Q: What does r2SCAN meta-GGA give for hafnium replacing gallium in gallium mononitride (GaN) (defect charge of +1)?
A: The hafnium–nitrogen distance for the 3 closest nitrogen neighbors is 2.03 Å, the longitudinal force constant ΦL(Hf–N) for the 3 N atoms nearest to Hf is 15.4 eV/Å², the 4th shortest Hf–N interatomic distance is 2.04 Å and the Hf–N stretching force constant for the 4th nearest N atom is 14.3 eV/Å².